{"compound": "bare Rh(111)", "system": "band of the C-H stretch of CH3 bonded to N (the lower in wavenumber of 2 such; 2 modes per cell) at the reacting site before the step NMe2* + H* → HNMe2 (earlier: HNMe2 dissociates at a bond to H), 1.0 nm² cell", "method": "r2SCAN+rVV10", "average interatomic distance in the bonds that stretch [Å]": 1.106, "Cartesian IFC between the bonded atoms in the bond direction [eV/Å²]": 25.5}